DFT results

[r2SCAN meta-GGA] NaLuPd6O8 in Pm-3, No. 200: lattice constant a = 5.743 Å
[HSE06 hybrid DFT] Nb2CN in P-6m2, No. 187, (11-20) facet, slab thickness = 6.0 Å: density of states within about 0.2 eV of the Fermi level = 0.426 states/eV per atom
[HSE06 hybrid DFT] Ba2SeH2 in I4/mmm, No. 139: elastic constant C44 = 12.24 GPa, Poisson's ratio (Hill average) = 0.291, longitudinal speed of sound in a polycrystal = 3.474 km/s, transverse speed of sound in a polycrystal = 1.887 km/s, elastic Debye temperature = 216.7 K
[r2SCAN meta-GGA] GaAlPSb in Pm, No. 6, Se at the P position (site 1 of 2), on 1 of 8 sublattice sites: substitution energy = 0.65 eV
[DFT-LDA] Mg3Pd in P6_3cm, No. 185, neutral interstitial O atom, 24-site supercell, μ_Mg at the Mg-rich limit: formation energy = -4.17 eV
[HISS] Hf4BiAsP2 in P-6m2, No. 187, (11-20) facet, slab thickness = 9.3 Å (remark: doubtful: it includes the strain energy of another functional's geometry): surface energy = 1.69 J/m²
[DFT (PBEsol)] Ti3TaWC5 in R3m, No. 160, neutral Ta-site vacancy, 40-site supercell, all Δμ = 0 relative to the elemental phases (remark: doubtful: the cell's symmetry or starting geometry may have kept it from a lower structure): formation energy = 6.82 eV
[r2SCAN meta-GGA] Ti3Cu2 in I4/mmm, No. 139, (101) facet, slab thickness = 12.0 Å: density of states within about 0.2 eV of the Fermi level = 1.066 states/eV per atom
[HSE06 hybrid DFT] BaCo2N2, film with its surfaces parallel to the (101) planes, about 8 Å thick, orientation given in the ordered crystal's axes, with copper in place of the outermost cobalt (remark: doubtful): electron affinity = 2.33 eV
[SG4] Zr5Pb3 in P6_3/mcm, No. 193, Hf at the Zr position (8-fold site), on 1 of 20 sublattice sites (remark: doubtful: it includes the strain energy of another functional's geometry): substitution energy = 0.32 eV
[HSE03] Lu2TiO5 in Cmcm, No. 63, (001) facet, slab thickness = 15.4 Å: electron affinity = 1.11 eV
[PET-MAD-S 1.6 (machine-learned potential)] Sr2Ca6Ir in Fm-3m: longitudinal speed of sound in a polycrystal = 3.604 km/s, transverse speed of sound in a polycrystal = 2.030 km/s, elastic Debye temperature = 194.1 K
[r2SCAN+D3(BJ)-ATM] Ca3ZnN in Pm-3m, P substituting for N, 1 in 8: density of states within about 0.4 eV of the Fermi level = 0.582 states/eV per atom
[HSE06 hybrid DFT] Li2CeN2 in P-3m1, (10-11) surface, 10.7 Å film: surface energy = 0.73 J/m²
[r2SCAN meta-GGA] Ag2Cu in C2/m, In substituting for Ag (site 3 of 3), 1 in 24: lattice constant a = 4.088 Å, lattice constant b = 4.112 Å, lattice constant c = 16.68 Å, mean distance from the doped site to its 12 nearest neighbours = 2.931 Å, change in volume per atom = 0.703 %
[TM] Li2BaSiTe4 in I-42m, No. 121, neutral Li-on-Si antisite defect, supercell size: 32 atoms (remark: doubtful: the moment doesn't fit the electron count, so bands are partly filled on this k-mesh): net spin moment of the cell = 1.891 μB, largest spin moment on one atom = 0.163 μB